compound, space group, method, result
Ti3VN, Pm-3m, DFT (r2SCAN), magnetic moment per atom 0.00 μB/atom
Fe5Co, P4/mmm, DFT (r2SCAN), mean atomic volume 11.6 Å³/atom
Ir2Rh3Cr3, Immm, DFT (r2SCAN), CIELAB lightness L* 84; CIELAB a* 2; CIELAB yellow-blue coordinate b* 0.00; chroma (C*_ab) 2
TaZrCa2N4, P2/m, DFT (r2SCAN), calculated band-gap energy 0.00 eV
Ga2Ag, I4/mcm, DFT (r2SCAN), imaginary part of the interband dielectric function at 3 eV 8.7; imaginary part of the interband dielectric function at 5 eV 3.2
Al5Ta, P6322, DFT (r2SCAN), "ħω_p 3.84 eV; v_F,rms 4.08 ×10⁵ m/s; bulk resistivity × electron mean free path 15.5 ×10⁻¹⁶ Ω m²; plasma frequency along the direction where it is lowest 3.54 eV; ħω_p (max) 4.38 eV; ρ_0λ along the best axis 11.9 ×10⁻¹⁶ Ω m²"
Zr2VS4, C2/m, DFT (r2SCAN), mean atoms-in-molecules (AIM) basin volume for Zr 13.2 Å3; mean atoms-in-molecules (AIM) basin volume for V 10.6 Å3; mean atoms-in-molecules (AIM) basin volume for S 24.2 Å3
Sc2HfRu3Si3, Amm2, DFT (r2SCAN), Fermi-level DOS including spin-orbit effects 0.26 per eV per atom; cohesive energy with SOC 6.12 eV per atom
Al10Ru2Yb, Cmcm, DFT (r2SCAN), imaginary part of the interband dielectric function at 0.5 eV 60; imaginary part of the interband dielectric function at 0.75 eV 36; imaginary part of the interband dielectric function at 1 eV 27; imaginary part of the interband dielectric function at 1.25 eV 28; imaginary part of the interband dielectric function at 1.5 eV 24; imaginary part of the interband dielectric function at 2 eV 31
Ga9Sr5, R-3m, DFT (r2SCAN), mean atoms-in-molecules (AIM) charge on Sr 1.27 e; mean atoms-in-molecules (AIM) charge on Ga -0.70 e
CaSr3Te4, Cmmm, r2SCAN shifted to the HSE06 gap with spin–orbit coupling, static index of refraction (electronic only) 2.36; optical dielectric constant 5.55; real part of the complex refractive index at 589 nm 2.54; double refraction at long wavelengths 0.001; birefringence at a wavelength of 589 nm 0.001; energy at which direct absorption first reaches 1 per micrometre 2.95 eV
Nb2Fe2BaO9, Fmm2, r2SCAN+U, V_zz at the Ba nucleus 1.92 ×10²¹ V/m²; η_Q(Ba) 0.16; magnitude of the Ba quadrupole coupling constant 11.0 MHz; highest Ba NQR frequency 5.51 MHz; V_zz at the Fe nucleus -5.24 ×10²¹ V/m²; η_Q(Fe) 0.03